{"compound": "amorphous In-Zn oxide (In:Zn = 1:3)", "system": "Zn atom (bonded to 4 O at 1.99 to 2.10 Å), defect-free, quenched sample 4", "method": "r²SCAN", "remark": "such values missed their lab check; a learned potential made the glass", "quadrupole coupling C_Q of ⁶⁷Zn [MHz]": 20.1, "field-gradient asymmetry η": 0.40}
{"compound": "amorphous In-Ga-Zn-O (In:Ga:Zn = 4:2:3)", "system": "O atom (bonded to 2 In and 2 Zn at 1.93 to 2.24 Å), defect-free quenched configuration #2", "method": "r2SCAN with semicore states", "remark": "such values missed their lab check; a learned potential made the glass; the sign means little, as η is near 1", "quadrupole coupling C_Q of ¹⁷O [MHz]": -2.08}
{"compound": "SiF4 on β-Si3N4(0001) with surface coverages of 6.0 OH/nm² and 6.0 NH/nm²", "system": "adsorbed as the whole molecule, 0.67 per square nanometre", "method": "r2SCAN+rVV10", "remark": "the surface is metastable, as it has a lower form", "net Bader charge on the adsorbate [e]": -0.02, "vacuum level shift on adsorption [eV]": -0.05}
{"compound": "transformation of Si(NH2)3(NHSiH3) plus H2O2 into SiH3(NH2) plus Si(NH2)3(OOH) under aqueous conditions", "system": "1 mol dm⁻³ in pure water, undissociated forms, no explicit solvent", "method": "ωB97M-V/SMD//B3LYP-D4", "remark": "checked against only a few measurements", "Gibbs energy of reaction at 25 °C [kJ/mol]": -26.0, "electronic energy of reaction [kJ/mol]": -17.1}
{"compound": "Cr–Xe pair (neutral atoms, isolated)", "system": "lowest-lying state found, central collision (b = 0), energy in the centre-of-mass frame", "method": "scalar-relativistic MP2", "remark": "not checked against measurements", "distance of closest approach (at 1 eV) [Å]": 2.357, "distance of closest approach (at 3 eV) [Å]": 2.078, "distance of closest approach (at 30 eV) [Å]": 1.450, "distance of closest approach (at 100 eV) [Å]": 1.139, "distance of closest approach (at 300 eV) [Å]": 0.874, "distance of closest approach (at 1000 eV) [Å]": 0.619}
{"compound": "the Σ5 (210)[001] symmetric tilt grain boundary in diamond-cubic C", "method": "GGA-PBEsol", "remark": "not checked against measurements", "grain boundary energy [J/m²]": 2.731}
{"compound": "copper dialuminide", "space_group": "I4/mcm, No. 140", "system": "In-on-Al substitution", "method": "RPBE + defect scattering theory", "remark": "not checked against measurements", "residual resistivity in the dilute limit (averaged over directions) [μΩ cm per at.%]": 0.488}
{"compound": "a single F adatom on Ru(0001)", "method": "r2SCAN+rVV10", "remark": "not checked against measurements; the program warned about an electronic state", "adsorption energy from the free atom (negative if bound) [eV]": -4.179}
{"compound": "BN(CH3)2(ads) → N(CH3)2(ads) + B(ads) on the Mo(321) surface", "method": "harmonic transition-state theory on rev-vdW-DF2", "remark": "this method missed its lab check on barriers", "log10 of the forward rate constant in s⁻¹ (200 °C)": 1.2, "log10 of the forward rate constant in s⁻¹ (300 °C)": 3.4, "log10 of the forward rate constant in s⁻¹ (400 °C)": 5.0, "log10 of the backward rate constant in s⁻¹ (300 °C, per site at unit coverages)": 3.6}
{"compound": "an isolated pair of neutral Cr and In atoms", "system": "lowest electronic state found, relative to the separate atoms", "method": "scalar-relativistic ωB97M-V", "remark": "not checked against measurements", "interaction energy (0.25 Å apart) [eV]": 11886.4, "interaction energy (0.3 Å apart) [eV]": 7636.9, "interaction energy (0.35 Å apart) [eV]": 5140.4, "interaction energy (0.4 Å apart) [eV]": 3591.3, "interaction energy (0.45 Å apart) [eV]": 2593.5, "interaction energy (0.5 Å apart) [eV]": 1922.1}
{"compound": "the gas-phase dissociation Ru(C6H6)2⁺ → Ru(C6H6)⁺ + C6H6", "method": "ωB97M-V//ωB97X-D3(BJ)", "remark": "not checked against measurements", "dissociation energy at 0 K [eV]": 2.69}
{"compound": "amorphous SiO2 with 4.1 OH/nm²", "system": "reaction O-H* + MoO2Cl2 → O-MoO2Cl* + HCl at a full inhibitor layer of trimethoxy(phenyl)silane (bound by SiPh(OMe)3 + H* → SiC8H11O2* + CH4O; 2.1 per nm²), less one molecule per cell,, 1.45 nm² of surface per supercell", "method": "HSE06-D3(BJ)//r2SCAN+rVV10", "remark": "not checked against measurements; one patch of a glass that a learned potential made; the reference layer relaxed to a lower form; the slab has a lower form", "transition-state energy (relative to the separated reactants) [eV]": -0.13, "activation barrier (from the adsorbed state) [eV]": 0.97, "reaction energy (from the separated reactants to the adsorbed products) [eV]": -0.45, "reaction energy (from the separated reactants to the separated products) [eV]": -0.10}
{"compound": "diamond-cubic germanium", "space_group": "Fd-3m, No. 227", "system": "substitutional Rh atom, spin magnetic moments of 1 and 0 μB in charge states 0 and -1, respectively", "method": "HSE06 + one-dimensional multiphonon theory", "remark": "from an extrapolated curve; other routes probably dominate; such values missed their lab check badly, and real capture can be far faster", "direct multiphonon capture cross-section at 300 K (hole capture at charge -1) [cm²]": 6.1e-15, "direct multiphonon capture cross-section at 150 K (hole capture at charge -1) [cm²]": 5.7e-16, "direct multiphonon capture cross-section at 450 K (hole capture at charge -1) [cm²]": 1.4e-14, "direct multiphonon capture coefficient at 300 K (hole capture at charge -1) [cm³/s]": 1.2e-07, "activation energy of the capture cross-section near 300 K (hole capture at charge -1) [eV]": 0.07}
{"compound": "bare Cu(111)", "system": "reaction Hf(NMe2)4 → Hf(NMe2)3* + NMe2* (Hf(NMe2)4 = tetrakis(dimethylamido)hafnium) at a full inhibitor layer of 1-octanethiol (bound by OctSH → C8H17S* + ½ H2; 6.1 per nm²), less one molecule per cell,, 1.48 nm² cell", "method": "r2SCAN+rVV10", "remark": "not checked against measurements; a surface atom is drawn up, over an unknown barrier; from a constrained structure, not a true saddle; the inhibitors move aside, over an unknown barrier", "transition-state energy (relative to the separated reactants) [eV]": 6.23, "activation barrier (from the adsorbed state) [eV]": 6.84}
{"compound": "elementary reaction SiH3SiH2* → SiH3* + SiH2* on the Sc–Si termination of ScSi(010) (indices for a cell with c < a < b)", "method": "harmonic transition-state theory on optB88-vdW//rev-vdW-DF2", "remark": "the same calculation in rev-vdW-DF2 missed its lab check on barriers", "log10 of the forward rate constant in s⁻¹ (200 °C)": 4.6, "log10 of the forward rate constant in s⁻¹ (300 °C)": 6.0, "log10 of the forward rate constant in s⁻¹ (400 °C)": 6.9}
{"compound": "B1 magnesia", "system": "interstitial As atom, charge state +3, free-carrier scattering neglected, defect concentration 1 × 10²⁰ cm⁻³, T = 300 K, RTA", "method": "r2SCAN + T-matrix and Boltzmann transport", "remark": "this method missed its lab check on dopants that give free carriers; the defect's scattering is probably a little low", "phonon frequency (below which 50% of the heat is carried) [THz]": 5.5, "phonon mean free path (below which 50% of the heat is carried) [nm]": 19}
{"compound": "single hydrogen adatom on the clean (100) surface of silicon with a p(2×2) buckled-dimer reconstruction", "method": "transition-state theory on r2SCAN+rVV10", "remark": "this method missed its lab check on barriers; the search for paths was incomplete; the prefactor is assumed, and may be tenfold off", "rate per path of hopping in the second easiest direction (25 °C) [s⁻¹]": 1e-19, "rate per path of hopping in the second easiest direction (100 °C) [s⁻¹]": 2.9e-13, "rate per path of hopping in the second easiest direction (250 °C) [s⁻¹]": 7.1e-06, "rate per path of hopping in the second easiest direction (400 °C) [s⁻¹]": 0.091}
{"compound": "amorphous InGaZnO4 (cooled at 3 K/ps)", "system": "Zn atom (bonded to 4 O; 2.43 Å from the defect) at interstitial H (charge -1; as H on metal; nearest metals Ga at 1.6 Å, Zn at 2.0 Å, Zn at 2.4 Å, Ga at 3.1 Å and Zn at 3.1 Å)", "method": "r²SCAN", "remark": "not checked against measurements; a learned potential made the glass; usually not the lowest form at this charge; without the cell's charged background, about 0.2 eV higher per unit of positive charge; with the core hole its sign may differ", "initial-state Zn 1s binding-energy shift (relative to its element's mean in the defect-free film) [eV]": -0.35, "initial-state Zn 1s binding-energy shift (relative to the same atom without the defect) [eV]": 0.24}
{"compound": "tantalum heminitride", "space_group": "P-31m, No. 162", "system": "gold impurity atoms dissolved, Δμi ≤ 0 and vacancy E_f ≥ 0 as the only bounds on the rich limits, no limits from other compounds", "method": "r²SCAN", "remark": "this method missed its lab check", "equilibrium activation energy of diffusion by Ta vacancies, from its most stable site (Ta-rich) [eV]": 5.95, "equilibrium activation energy of diffusion by Ta vacancies, from its most stable site (N-rich) [eV]": 4.41}
{"compound": "a single Pt adatom on Pt(110)-(1×2), with missing rows", "method": "transition-state theory on r2SCAN+rVV10", "remark": "this method missed its lab check on barriers; the program warned about an electronic state; the slab's magnetism may be an artefact", "rate per path of hopping in the second easiest direction (25 °C) [s⁻¹]": 4.2e-17, "rate per path of hopping in the second easiest direction (100 °C) [s⁻¹]": 2.6e-11, "rate per path of hopping in the second easiest direction (250 °C) [s⁻¹]": 0.00010, "rate per path of hopping in the second easiest direction (400 °C) [s⁻¹]": 0.46}
{"compound": "NCO⁻ + AlCl fragmentation channel in DEA to gaseous AlCl(NCO)", "method": "B2GP-PLYP-D3(BJ)//ωB97X-D3(BJ)", "remark": "not checked against measurements", "thermochemical threshold energy at 0 K [eV]": -0.30}
{"compound": "N replacing a host O atom at the 180° domain wall lying in the (11-20) plane of ferroelectric LiNbO3 (R3c)", "system": "Y-wall geometry, charge state -1, defect at (0.25, 0.625, 0.875) in the paraelectric parent's rhombohedral setting, one defect per 82 Å² of wall area", "method": "PBEsol on r2SCAN+rVV10 geometries", "remark": "not checked against measurements", "barrier for the same area of wall without the defect [eV]": 0.172}
{"compound": "the gas-phase dissociative ionization e⁻ + WCl2 → WCl⁺ + Cl + 2 e⁻", "method": "ωB97M-V//ωB97X-D3(BJ)", "remark": "not checked against measurements; a ground state's spin is unsure", "thermochemical threshold energy at 0 K [eV]": 12.46}
{"compound": "single Ni atom on freestanding pristine monolayer GaSe", "method": "r2SCAN+rVV10", "remark": "not checked against measurements; a trap on the path costs more to leave", "barrier to pass through the sheet from where it lands [eV]": 0.66}
{"compound": "layer of adsorbed NH on the Al-terminated γ-TiAl(110) slab", "system": "slab area 1.37 × 10⁻¹⁴ cm² per cell", "method": "r2SCAN+rVV10//rev-vdW-DF2", "remark": "not checked against measurements; the surface itself rearranges; the slab's lower magnetic state isn't used", "mean formation energy per adsorbate (13.1 per nm², against NH3(g) and H2(g)) [eV]": -0.92, "mean formation energy per adsorbate (17.5 per nm², against NH3(g) and H2(g)) [eV]": -0.79}
{"compound": "the first transition state in the aqueous cleavage of the Si-O bond of Si(OSiH3)3-OH (a cluster model of SiO2) by water (helped by H3PO4)", "system": "3 further explicit waters, etchant at 1 mol/L, associative path; at this point: Si-O forms and 2 H transfers", "method": "B3LYP-D4/C-PCM", "Si-O distance (bond to the leaving group) [Å]": 1.736, "magnitude of the imaginary frequency [cm-1]": 505, "Si-O distance (forming bond) [Å]": 1.811, "angle between the forming bond and the bond to the leaving group [degrees]": 88}
{"compound": "Lu–Ir pair (neutral atoms, isolated)", "system": "μ < 0 if Ir is δ−, lowest-energy electronic solution found", "method": "scalar-relativistic r2SCAN", "dipole moment (0.45 Å apart) [D]": 0.36, "dipole moment (0.5 Å apart) [D]": -1.46, "dipole moment (0.6 Å apart) [D]": -0.67, "dipole moment (0.7 Å apart) [D]": -4.94, "dipole moment (0.8 Å apart) [D]": -4.10, "dipole moment (0.9 Å apart) [D]": -3.49}
{"compound": "cobalt cluster (n = 4) on a bare WC(0001) substrate with an tungsten-terminated surface", "system": "adsorption only, no surface reaction", "method": "RPBE", "remark": "the same calculation in r2SCAN+rVV10 missed its lab check", "energy of the heaped or upright form less the flat-lying form [eV]": 0.99}
{"compound": "amorphous In-Ga-Zn-O (In:Ga:Zn = 4:1:1)", "system": "In atom (with a share of the trapped electrons; neighbours O at 2.12, 2.14, 2.20 and 2.63 Å; nearest metal In at 2.69 Å; 2.9 Å from the defect) at interstitial H (charge -1; as a hydroxyl; nearest metals In at 2.4 Å, In at 2.4 Å, In at 2.5 Å, In at 2.9 Å and Ga at 3.0 Å)", "method": "r2SCAN ΔSCF", "remark": "not checked against measurements; a learned potential made the glass; metals trap two of the electrons, and in HSE06 such forms are almost never as stable as charge +1; includes a lasting rearrangement of the glass; without the cell's charged background, about 0.2 eV higher per unit of positive charge", "core-level In 3d binding-energy shift (relative to its element's mean in the defect-free film) [eV]": 0.17}
{"compound": "TiCl2(ads) → TiCl(ads) + Cl(ads) on C54-TiSi2(131) (Si/Ti termination, a < b < c)", "method": "harmonic transition-state theory on r2SCAN+rVV10//rev-vdW-DF2", "remark": "the same calculation in rev-vdW-DF2 missed its lab check on barriers; the saddle has no imaginary mode on a rigid slab", "log10 of the forward rate constant in s⁻¹ (200 °C)": -0.7, "log10 of the forward rate constant in s⁻¹ (300 °C)": 1.6, "log10 of the forward rate constant in s⁻¹ (400 °C)": 3.3, "log10 of the backward rate constant in s⁻¹ (300 °C, per site at unit coverages)": 9.2}
{"compound": "HfO2, tetragonal, S.G. P42/nmc, 3.12% of cation sites occupied by Si", "system": "unstressed, disorder represented by a single Hf31SiO64 quasirandom cell", "method": "r²SCAN", "remark": "not checked against measurements; the tetragonal cell has distorted in this method", "calculated band gap (counting any defect levels) [eV]": 4.97}
{"compound": "gaseous [CoCl2]2", "method": "ωB97M-V//PBE0-D3(BJ)", "remark": "spin-contaminated; a ground state's spin is unsure", "energy of the septet relative to the singlet [kJ/mol]": 1.9}